hexagonal CsHf12N15 in P-62m | r2SCAN | crystallographic density Dx: 9.76 g/cm³ | E_compound − E_competing phases: 131 meV atom⁻¹ | energy of cohesion: 7.01 eV atom⁻¹ | electronic density of states at the Fermi level N(EF): 0.26 per eV per atom
orthorhombic BeCuKSSe3Ti in Ama2 | r2SCAN | net magnetization: 0.0 μ_B/atom
Na2BiNbO6 in R3 | SCAN | enthalpy of formation: -1.9 eV atom⁻¹
V2Mo2O7 in P-1 | r2SCAN | crystallographic density Dx: 5.85 g/cm³ | E_compound − E_competing phases: 34 meV atom⁻¹ | energy of cohesion: 6.00 eV atom⁻¹ | electronic density of states at the Fermi level N(EF): 0.10 per eV per atom